DFT results

According to DFT-HSE06, half-Heusler LiMgSb has a volume per atom of 24.2 Å3/atom.
According to a learned potential, on a structure that the potential relaxed and DFT didn't, trigonal Hg2TiS2 [P-3m1] has a V_MLIP (MLIP-relaxed geometry, not DFT-relaxed) of 21.49 Å3/atom, a formation energy from a machine-learning potential on its own relaxed structure without DFT relaxation of -0.808 eV per atom and a MLP-predicted formation energy with respect to competing phases for a structure relaxed by the MLP only, without DFT of 44 meV/atom.
At the DFT-r2SCAN level, trigonal LiSiAsSe [P3m1] shows a volume per atom of 21.9 Å3/atom.
At the r2SCAN with the coupling to phonons level, Li3MgSn4 [P4/mmm] shows a Sommerfeld constant γ from r2SCAN of 8.84 mJ/(mol K²).
At the DFT-r2SCAN level, rhombohedral ordered Sr0.5Ca0.5S [R-3m] shows a mass density of 3.15 g/cm3 and a signed distance to the hull of all other phases (positive above) of 13 meV/atom.
According to DFT-HSE06, rhombohedral InPaO4 [R-3m] has a calculated lowest direct bandgap of 4.64 eV and a calculated E_g (with SOC) of 4.37 eV.
According to PBEsol with the coupling to phonons, tetragonal LaCoSi3 [I4mm] has a γ of 6.44 mJ/(mol K²).
According to a learned potential, which relaxed it where DFT didn't, hexagonal YIr3GaSi [P-6m2] has a volume of the structure optimised with an ML potential alone of 16.38 Å3/atom, a MLIP formation energy of the MLIP-relaxed structure of -0.802 eV per atom and an energy above hull after MLIP-only relaxation of 55 meV/atom.
At the r2SCAN, from the Fermi surface level, D03 Cu3Sb shows an average plasma frequency ω_p of 4.81 eV.
At the a calculation of effective masses (r2SCAN on HSE06's structure, without spin-orbit coupling) level, orthorhombic Mg4ScPS4 [Cmmm] shows a highest hole effective mass in any crystal direction of 8.31 m_e, an energy separation between the highest and second-highest valence bands at the VBM k-point of 0.15 eV, a minimum CB to CB+1 separation ΔE_min around the CBM of 0.64 eV, a smallest energy separation to the next band among states near the valence band maximum of 0.14 eV, a splitting between the spin-up and spin-down conduction band minima of 0.00 eV and an energy separation between the VBM and the opposite-spin valence band edge of 0.00 eV.
At the r2SCAN+rVV10 level, trigonal Tl2SnSb2S6 [P-3] shows a magnetization M of 0.00 μB/atom.
According to vdW-DF3-opt2, tetragonal RbNa2 [P4/nmm] has a ΔH_f of 0.03 eV per atom.
According to DFT-r2SCAN, tetragonal La4PdTl12 [P4/mmm] has a volume per atom of 27.9 Å3/atom.
According to DFT-HSE06, orthorhombic NaIn(CO3)2 [Pbcn] has a volume per atom of 11.9 Å3/atom.
At the DFT-r2SCAN level, Na2AgP [Cmcm] shows a volume per atom of 21.5 Å3/atom.
According to r2SCAN+rVV10, orthorhombic Rb2PtS2 [Immm] (remark: without LO-TO splitting) has a maximum zone-center phonon frequency (no LO-TO splitting) of 353 cm⁻¹.